Calculated properties

Within DFT-PBEsol, GdCd₃(0001) surface [P6₃/mmc] (4.9 Å film) is found to have a mean nearest-neighbor separation of 3.033 angstrom, a vertical distance between the film's topmost and bottommost nuclei of 2.869 angstrom and a shortest nearest-neighbor distance of 3.007 angstrom.

Within r²SCAN+D3(BJ), a sheet of PdBr3 [C2/m] (1 layer) is found to have a mean nearest-neighbor separation of 2.488 angstrom, a thickness excluding van der Waals radii of 2.918 angstrom, an a of 6.350 angstrom and a unit cell dimension b of 11.37 angstrom.

Within DFT-r2SCAN, Ir₂In₃(0001) surface [P3̄m1] (16.5 Å film) is found to have a mean nearest-neighbor separation of 2.729 angstrom, a vertical distance between the film's topmost and bottommost nuclei of 14.91 angstrom and a shortest nearest-neighbor distance of 2.707 angstrom.

The (0001) surface of ScTi3In3 [P63/m] (4.7 Å film) was studied in DFT-r2SCAN, where its mean nearest-neighbor separation equals 2.854 angstrom, its vertical distance between the film's topmost and bottommost nuclei equals 2.611 angstrom and its shortest nearest-neighbor distance equals 2.686 angstrom.

Within DFT-r2SCAN, Ti₅V₃C₂N₂(010) surface [Cm] (3.4 Å film) is found to have a mean nearest-neighbor separation of 1.981 angstrom, a vertical distance between the film's topmost and bottommost nuclei of 2.743 angstrom and a shortest nearest-neighbor distance of 1.946 angstrom.

Within DFT-r2SCAN, Fe₄CoAl(101) surface [P4/mmm] (10.7 Å film) is found to have a mean nearest-neighbor separation of 2.443 angstrom, a vertical distance between the film's topmost and bottommost nuclei of 10.01 angstrom and a shortest nearest-neighbor distance of 2.376 angstrom.

Within HSE06+D3, a nanosheet of HfPt₃S₈ [C2/m] (1 layer) is found to have a mean nearest-neighbor separation of 2.393 angstrom, a thickness excluding van der Waals radii of 2.741 angstrom and an a of 6.993 angstrom.

Within DFT-r2SCAN, Sc₂Cu₂Sn(110) surface [Cmmm] (7.9 Å film) is found to have a mean nearest-neighbor separation of 2.559 angstrom, a vertical distance between the film's topmost and bottommost nuclei of 6.288 angstrom and a shortest nearest-neighbor distance of 2.385 angstrom.

Within DFT-PBEsol, the (100) surface of UIr2Si2 [P4/nmm] (6.1 Å film) (remark: not the ground state) is found to have a mean nearest-neighbor separation of 2.478 angstrom, a vertical distance between the film's topmost and bottommost nuclei of 4.441 angstrom and a shortest nearest-neighbor distance of 2.296 angstrom.

The (001) surface of GaTaO4 [C2/m] (12.8 Å film) was studied in DFT-HSE06, where its mean nearest-neighbor separation equals 1.881 angstrom, its vertical distance between the film's topmost and bottommost nuclei equals 11.14 angstrom and its shortest nearest-neighbor distance equals 1.789 angstrom.

Within DFT-r2SCAN, Rh₂Pt(100) surface [I4/mmm] (6.8 Å film) is found to have a mean nearest-neighbor separation of 2.588 angstrom, a vertical distance between the film's topmost and bottommost nuclei of 5.213 angstrom and a shortest nearest-neighbor distance of 2.570 angstrom.

V₅Ga₃(100) surface [I4̄m2] (9.1 Å film) was studied in DFT-r2SCAN, where its mean nearest-neighbor separation equals 2.557 angstrom, its vertical distance between the film's topmost and bottommost nuclei equals 7.625 angstrom and its shortest nearest-neighbor distance equals 2.463 angstrom.